non-crystalline In–Ga–Zn oxide with [In]:[Ga]:[Zn] = 3:2:1, O atom (bonded to 2 In and 1 Ga; 3.31 Å from the defect) at an O vacancy (charge 0; the missing O was bonded to 3 In and 1 Ga; nearest metals In at 1.4 Å, Ga at 2.1 Å, In at 2.3 Å, In at 2.6 Å and Zn at 3.3 Å)
functional: LAK on r2SCAN geometries
remark: such values missed their lab check; a learned potential made the glass; it may ionize in a larger cell
¹⁷O QCC (C_Q): 5.08 MHz

one oxygen atom introduced into the amorphous Ti37Al27C36 structure, in one cell, at the most stable site, with nearby atoms Ti 1.96, Ti 1.98, Ti 2.01, Ti 2.04 Å away
functional: r2SCAN
remark: a most stable site has a host atom moved to another place, and a lower one may have been missed; a learned potential made the glass
net Bader charge of the oxygen atom: -1.32 e
approximate volume change per added O atom: 4.2 Å³
maximum host-atom displacement d_max (found for carbon): 2.08 Å

tetragonal HfSiO4 (space group I41/amd, No. 141), Al_Si center, charge +1, spin 1, about C2 symmetry, nucleus: Hf with 8 O at 2.05 to 2.29 Å, 2.19 Å from the atom with the most spin, mean of 2 alike
functional: PBEsol on HSE06 geometries
remark: a lower, rearranged state exists; not a gapped ground state in this method; the isotropic part lacks core polarization
isotropic hyperfine coupling constant of ¹⁷⁷Hf: -5.21 MHz
axial hyperfine constant b of hafnium-177 with A∥ = a + 2b: -0.20 MHz

BuOH adsorbed on TiN(111), with a full layer of NH in the places of the next N, coverage 1.08 per nm², intact
functional: r2SCAN+rVV10
remark: an idealized termination
shortest hydrogen bond donated by the adsorbate's O-H group, H···N distance: 2.16 Å
largest O-H bond length change upon adsorption: 0.013 Å
largest C-C bond length change upon adsorption: 0.011 Å

Al/Co-terminated CoAl(110) with adsorbed Al(C2H5)2
functional: optB88-vdW//rev-vdW-DF2
remark: the same calculation in rev-vdW-DF2 missed its lab check
formation energy relative to Al(s), CH4(g) and H2(g): 1.09 eV

hexagonal Co (space group P63/mmc, No. 194), (0001) cleavage through a layer of substitutional P on Co sites, 4.78 P per nm² or 1 per 4 primitive cells of the plane, neutral cell, cut between atomic planes 1.98 Å apart
functional: PBEsol
remark: this method missed its lab check
change in relaxed work of separation per P atom (bulk-to-surface segregation energy, negative if embrittling): -0.95 eV
relaxed (W_sep − W_sep,pure)/W_sep,pure: -14.3 %

ZnSe, Ge_Zn center
functional: HSE06
remark: a charge may not be stable
ZPL for capture of a valence-band hole (initial charge state 0): 1.31 eV
lattice reorganization energy λ (h⁺ capture, initial q = 0): 0.45 eV
mean phonon energy of the q → q + 1 hole-capture transition with q = 0: 22 meV
lower bound on the HR factor for hole capture at charge 0: 20.7
classical energy barrier for hole capture by multiphonon emission at charge 0: 0.41 eV
luminescence band maximum for radiative capture of a hole by the defect with charge 0: 0.86 eV

Si(100)-2×1 with the dangling bond of every dimer atom saturated by one Cl, etch step (*Si)2(*SiCl)SiCl + HCl(g) → (*Si)2SiCl2 + *SiHCl (HCl breaking the Si-Si dimer bond; doped with P; P in place of a subsurface Si, two bonds from the site), 1.18 nm² cell
functional: transition-state theory on r2SCAN+rVV10
remark: this method missed its lab check on barriers; a state is metallic, and so sensitive to the k-mesh; for very heavy doping, and the dopant's effect is uncertain by about 0.1 eV
log10 of the reaction rate per free site in s⁻¹ from the gas phase at 1 Torr and 25 °C: -22.1
log10 of the reaction rate per free site in s⁻¹ from the gas phase at 1 Torr and 250 °C: -11.4
log10 of the reaction rate per free site in s⁻¹ from the gas phase at 1 Torr and 600 °C: -5.5
log10 k (k in s⁻¹, reaction from the adsorbed state, 25 °C): -16.3
log10 k (k in s⁻¹, reaction from the adsorbed state, 250 °C): -4.8

Ge (space group Fd-3m), ordered alloy with Ti on 1 of 16 Ge sites, neutral Ge15Ti cell of symmetry F-43m, in tension along [111], other stresses relaxed
functional: HSE06 on r2SCAN geometries
remark: on a coarse k-mesh that may miss the band edges
Eg at the highest stress reached in r2SCAN (highest filled to lowest empty state, 0 if the impurity supplies carriers): 0.00 eV

Cr-doped tetragonal (P42/nmc) ZrO2 with Cr on 12.5% of cation sites and compensating vacancies on 3.12% of O sites, stress-free, one quasi-random Zr28Cr4O62 cell
functional: r2SCAN+rVV10
remark: the tetragonal cell is distorted, and is tetragonal only on average
Bader charge of Cr (average): 1.86 e
Bader charge of Zr (average): 2.68 e
Bader charge of O (average): -1.33 e

non-crystalline In–Ga–Zn oxide with [In]:[Ga]:[Zn] = 2:1:2, In atom (neighbours O at 2.10, 2.11, 2.12, 2.16 and 2.32 Å; nearest metal Zn at 3.07 Å), defect-free, quenched sample 1
functional: LAK ΔSCF on r2SCAN geometries
remark: not checked against measurements; a learned potential made the glass
In 3d chemical shift in binding energy, referenced to the average of all In sites in the defect-free film: -0.21 eV

gas-phase reaction cyclo[CH(SiI3)CHCHCHCH] → Cp + SiI3
functional: a collision-limit estimate on CCSD(T)//PBE0-D3(BJ) with Lindemann falloff
remark: not checked against measurements
log10 of an upper bound on the rate constant in s⁻¹ at 300 °C, in 100 Pa of N2: -6.3

layer of H adatoms on the Si-terminated C49-TiSi2(021) surface (a < c < b setting), 1.36 nm² cell
functional: RPBE//rev-vdW-DF2
remark: not checked against measurements
adsorbate formation energy averaged over the layer, 0.7 nm⁻², with the chemical potential set by H2(g): -0.28 eV
adsorbate formation energy averaged over the layer, 2.2 nm⁻², with the chemical potential set by H2(g): -0.26 eV
adsorbate formation energy averaged over the layer, 3.7 nm⁻², with the chemical potential set by H2(g): -0.23 eV
adsorbate formation energy averaged over the layer, 11.1 nm⁻², with the chemical potential set by H2(g): -0.11 eV
adsorbate formation energy averaged over the layer, 13.3 nm⁻², with the chemical potential set by H2(g): -0.10 eV
adsorbate formation energy averaged over the layer, 14.7 nm⁻², with the chemical potential set by H2(g): -0.09 eV

NH2/NH-terminated β-Si3N4(0001) (6.0 NH2/nm², 6.0 NH/nm²), etch step (*N)2HfF2 + H2O(g) → (*N)HfF2(OH) + *NH (H2O breaking the Hf-N back bond; once the site has reacted with 1 HF; Hf in place of the reacting Si atom; the site also has a dative bond to *NH; the site also has a dative bond to *NH2), 1.50 nm² cell
functional: r2SCAN+rVV10
ZPE correction to the activation energy from the adsorbed state: -0.09 eV
zero-point energy correction to the TS energy with respect to the isolated reactants: 0.00 eV
ZPE correction to the reactant adsorption energy: 0.09 eV
ΔE_ZPE for forming the product from the separated reactants: 0.10 eV

interstitial O in amorphous In-Ga-Zn oxide (In:Ga:Zn = 10:1:1), charge -2, as an oxide ion, with O bonded to Zn at 2.03 Å, In at 2.18 Å, In at 2.35 Å, In at 2.35 Å
functional: r2SCAN
remark: a learned potential made the glass
ω_max of the defect (harmonic, host fixed): 442 cm-1
q_Bader of that O: -1.30 e

cubic SiC (space group F-43m, No. 216), nitrogen on the carbon sublattice at the C-core Lomer dislocation, Burgers vector 1/2⟨110⟩, line along ⟨110⟩, glide plane (001), core structure: 5/7 ring, one defect per 12.3 Å of line
functional: dielectric-dependent r2SCAN hybrid on r2SCAN geometries
remark: the same calculation in r2SCAN missed its lab check in Si; the crystal between the cell's cores is strongly sheared
defect–dislocation binding energy for q = +1, positive for attraction: 0.98 eV

a free-standing (101) film of 16 cation layers cut from polar orthorhombic (Pca21) Hf0.5Zr0.5O2, polar axis c, Hf and Zr in alternate planes, bare
functional: r2SCAN+rVV10
remark: not checked against measurements; it may have no barrier to the lower form; only metastable
ratio of mid-film to bulk polar displacement along the bulk polar direction: 60 %
in-plane cation–anion polar displacement magnitude δ∥ at the film center: 0.174 Å
out-of-plane cation displacement relative to the anions at the slab centre (towards the positive face): 0.067 Å

N2H4 on clean MgO(100), coverage 0.71 per nm², intact
functional: r2SCAN+rVV10
d_min(N_ads-Mg_surf): 2.37 Å
largest N-N bond length change upon adsorption: 0.006 Å
largest N-H bond length change upon adsorption: 0.005 Å

α-Al2O3 (space group R-3c, No. 167), O_i–O_i center, charge -1, spin 1/2, about C1 symmetry, nucleus: Al with 6 O at 1.84 to 2.04 Å, 1.85 Å from the atom with the most spin
functional: DD-PBE0 on HSE06 geometries
remark: this charge is never the stable one; the isotropic part lacks core polarization
a_iso(²⁷Al): -30.9 MHz
axial part b of the aluminum-27 hyperfine interaction (A∥ = A_iso + 2b): -0.86 MHz

structurally distorted (100)-oriented cubic TaN with a bare surface, C atom (bonded to O and 2 C) of intact adsorbed hexafluoroacetylacetone (enol), coverage 0.65 per nm²
functional: r2SCAN+rVV10
remark: the thin slab distorts; the surface is metastable, as it has a lower form
carbon–oxygen bond length: 1.33 Å
smallest bond length d(C–C): 1.37 Å
longest C-C bond distance: 1.52 Å
height along the surface normal, measured from the adsorbate-free slab's topmost heavy atom: 1.8 Å

Ti-for-S substitution in a freestanding 2H-phase MoS2 monolayer
functional: HSE06
remark: not checked against measurements
formation energy when neutral (from hcp Ti and α-S): 2.42 eV

Ir(111) with one top-layer Ir atom replaced by I, I relaxes off the site
functional: rev-vdW-DF2
remark: this method missed its lab check on pure metals; metastable, as the impurity lies lower away from the site
energy to replace one iridium atom with iodine, referred to gaseous HI less half a molecule of H2 and to solid iridium: -0.46 eV
E_segr from a like site at 4.4 Å depth to this site (negative if exothermic): -4.73 eV

amorphous Si2N2O network, reaction Si-O + HF → Si-F + H-O of one molecule with one Si-O bond, at one 1.62 Å bond picked for a low transition state, with the attacked Si bonded to 2 O and 2 N, and the leaving O to 2 Si at an angle of 94° to the bond, before the molecule comes
functional: r2SCAN+rVV10
remark: a learned potential made the glass
net charge on the attacked Si by Bader partitioning: 3.16 e
net Bader charge on the departing O: -1.60 e

non-crystalline In–Ga–Zn oxide with [In]:[Ga]:[Zn] = 2:1:1, O atom (bonded to 2 In and 1 Ga at 1.84 to 2.12 Å), defect-free, quenched sample 3
functional: HSE06 on r2SCAN geometries
remark: such values missed their lab check; a learned potential made the glass
¹⁷O QCC (C_Q): 5.04 MHz

Al0.25Ga0.75N(0001)–Al2O3 interface structure, O atom (bonded to 3 Al at 1.74 to 1.97 Å; 1.1 Å from the defect's centre; 4.7 Å into the amorphous Al2O3 from the interface at the N face (000-1) of Al0.25Ga0.75N) at an O vacancy (charge +2; 3.9 Å into the amorphous Al2O3 from the interface at the N face (000-1) of Al0.25Ga0.75N) in a stack
functional: PBEsol ΔSCF on HSE06 geometries
remark: atoms' shifts narrowly missed their lab check; one small model of the interface; the glass has partly ordered; includes a wider rearrangement of the stack; atoms move off their sites
change in the same atom's O 1s binding energy on introducing the defect: 1.15 eV
initial-state component of the O 1s CLS vs. the same atom in the defect-free cell: 1.12 eV
O 1s chemical shift due to final-state effects, relative to the same atom in the defect-free system: 0.03 eV

c-BP, Cl_P center
functional: DD-RSH-CAM
no-phonon line energy for electron trapping by the defect in charge state +2: 1.22 eV

Cu(111) with adsorbed cyclo-CCHCH2CHCHCHCHCH
functional: RPBE//rev-vdW-DF2
remark: the same calculation in rev-vdW-DF2 missed its lab check
E_form using CH4 gas and H2 gas as references: 12.58 eV

the reaction Mo((CH3)3CN)2(N(CH3)2)2* → Mo((CH3)3CN)2(CH3NCH2)(N(CH3)2)* + H* on Mo(110) precovered with 1.7 N(CH3)2 per nm², 1.75 nm² cell
functional: harmonic transition-state theory on RPBE//rev-vdW-DF2
remark: may be too fast, as any rise to the separated fragments isn't counted
log10 of the reactive sticking probability at 300 °C, assuming no blocking by the layer: -22.1

perovskite SrTiO3 with 1 La and 1 Li both substituting for Sr per 4 formula units, lowest arrangement found, stress-free, space group Cm, pseudocubic axes a ≤ b ≤ c, single domain at 0 K and fixed strain
functional: PBEsol
remark: the same calculation in r2SCAN+rVV10 missed its lab check; the cell is polar, so this may be a frozen ferroelectric's response; omits the quantum motion that keeps real SrTiO3 non-polar
mean static dielectric constant ε0: 61.0
a-axis static dielectric constant: 89.4
total (electronic + ionic) dielectric constant along b: 54.6
static permittivity εc: 39.1

adsorbed Al(CH3)2Cl on Rh(211)
functional: rev-vdW-DF2
remark: some starts fell apart, so it may be short-lived
zero-point energy change on adsorption (ΔZPE): 0.01 eV
q_ads (Bader): 0.51 e
ΔΦ upon adsorption (1 adsorbate per 1.07 nm²): -0.17 eV
ω_max of the adsorbate (harmonic): 3016 cm-1

bixbyite In2O3 (space group Ia-3, No. 206), Re_In center, in its lowest form at each charge
functional: r2SCAN
remark: the supercell may bias an open shell's anisotropy; not checked against measurements
lowest (most negative or least positive) strain derivative of the formation energy among defect orientations, (001) biaxial tension, charge state +3, Fermi level at the valence band maximum: -45 meV/%
maximum dE_f/dε over defect orientations for biaxial tensile strain in the (001) plane, q = +3, EF at the VBM: -7 meV/%
minimum ∂E_form/∂ε over orientations, uniaxial tension along [110] with lateral relaxation, charge state +3, Fermi level at Ev: -22 meV/%
max. dE_f/dε over orientations (uniaxial stress ∥ [110], tensile ε > 0, q = +3, EF = E_VBM): -2 meV/%

Ge(SiH3)⁻ formation through loss of neutral SiH3 in DEA to gaseous Ge(SiH3)2
functional: r2SCAN-D4//ωB97X-D3(BJ)
remark: not checked against measurements
0 K thermochemical threshold energy: 0.55 eV